sodalite-type Li4Be3As3O12Cl | r2SCAN + spin-orbit coupling | energy separation of the spin-split valence bands 0.00 meV | conduction band spin-splitting energy 0.00 meV
Sr3Pt4Ge4 (space group Immm) | DFT (r2SCAN) | Fermi-level DOS including spin-orbit effects 0.39 per eV per atom
Zr4RuRh3 (space group I4/mmm) | DFT (r2SCAN) | number of 4d electrons per zirconium atom in filled states 2.9 | centre of gravity of the occupied Zr 4d states with respect to the Fermi energy -3.07 eV | number of 4d electrons per ruthenium atom in filled states 7.4 | centre of gravity of the occupied Ru 4d states with respect to the Fermi energy -2.86 eV | number of 4d electrons per rhodium atom in filled states 8.3 | centre of gravity of the occupied Rh 4d states with respect to the Fermi energy -3.30 eV
GdCsS2 (space group R-3m, #166) | r2SCAN+rVV10 shifted to the HSE06 gap | real part of the refractive index at 589 nm with the electric field perpendicular to c 2.33 | refractive index along the c axis at 589 nm 2.24